PET-OMAD-S (machine-learned potential) gives Mg1 Se4 Sn2 Sr1 [Imma, no. 74] (Imma order with 62% unlike pairs) a G_VRH of 25.55 GPa, an E_VRH of 65.99 GPa, a highest phonon frequency at q = 0 for the cell used in the calculation of 198.9 cm⁻¹, an energy relative to the ordered P2/m structure of -26.12 meV atom⁻¹, a polycrystalline Poisson's ratio ν (Hill average) of 0.291 and a longitudinal sound velocity vl (polycrystalline) of 4.036 km s⁻¹. MACE-MPA-0 (machine-learned potential) predicts that Co2Ni [P-3m1] has a G_VRH of 105.4 GPa, an E_VRH of 269.6 GPa, a C11 of 368.7 GPa, a C12 of 135.2 GPa, a C13 of 111.6 GPa and a C33 of 377.9 GPa. PET-OMAD-S (machine-learned potential) predicts that Ag1 V7 [Im-3m, no. 229] has a G_VRH of 50.24 GPa, an E_VRH of 137.4 GPa, a C11 of 235.9 GPa, a C12 of 142.2 GPa, a C44 of 52.64 GPa and a polycrystalline Poisson's ratio ν (Hill average) of 0.368. PET-OMat-S (machine-learned potential) predicts that B2 Dy1 Fe3 [P6/mmm, no. 191] has a G_VRH of 78.67 GPa, an E_VRH of 205.9 GPa, a C11 of 282.0 GPa, a C12 of 139.3 GPa, a C13 of 146.0 GPa and a C33 of 204.8 GPa. SevenNet-0 (machine-learned potential) predicts that N4 Sn1 Y2 Zn1 [I-42m, no. 121] has a G_VRH of 34.58 GPa, an E_VRH of 93.89 GPa, a C11 of 151.0 GPa, a C12 of 97.36 GPa, a C13 of 95.51 GPa and a C33 of 120.8 GPa. PET-OMat-S (machine-learned potential) gives Mo2 Ta2 W3 [R-3m, no. 166] a G_VRH of 103.0 GPa, an E_VRH of 272.2 GPa, a C11 of 387.2 GPa, a C12 of 185.2 GPa, a C13 of 190.6 GPa and a C33 of 371.7 GPa. PET-OMat-S (machine-learned potential) gives Al2 As2 In3 P3 [Cm, no. 8] a G_VRH of 33.94 GPa, an E_VRH of 86.12 GPa, a polycrystalline Poisson's ratio ν (Hill average) of 0.269, an empirical-model Hv of 5.125 GPa, a longitudinal sound velocity vl (polycrystalline) of 5.032 km s⁻¹ and a polycrystalline transverse sound velocity of 2.830 km s⁻¹. PET-OMat-S (machine-learned potential) predicts that SmZn2Ge2 [I4/mmm] (remark: doubtful: it relaxed to a cell whose proportions differ from the given one's by over 8%) has a G_VRH of 15.48 GPa, an E_VRH of 43.48 GPa, a C11 of 134.2 GPa, a C12 of 41.18 GPa, a C13 of 57.26 GPa and a C33 of 105.3 GPa.